Computed values

K_Sr in Mg₄SrGe₃ in #123 (1 in 4) was studied in optB88-vdW, where its electronic DOS in a window of about ±0.4 eV centered on the Fermi energy equals 0.164 states/eV per atom.

A (112̄0) slab of Pt₂RhRu₃ in #156 (5.4 Å film) was studied in r2SCAN+D3(BJ), where its specific surface energy equals 3.37 J/m2.

Mg5STe4 in Imm2 was studied in PET-MAD-S 1.6 (machine-learned potential), where its bulk modulus equals 38 GPa.

Within r2SCAN, a (101̄0) slab of Zn₃Ni₂PtZr₃ in #189 (18.0 Å film) is found to have a vacuum work function of 3.79 eV.